Computed values

| Compound | Symmetry | Case | Functional | Remark | Formation enthalpy [eV] |
|---|---|---|---|---|---|
| In2GaN3 | Pm | neutral nitrogen vacancy (site 4 of 6), vs. pure elements, 24 atoms/cell | vdW-DF-C09 | doubtful: it includes the strain energy of another functional's geometry | 2.35 |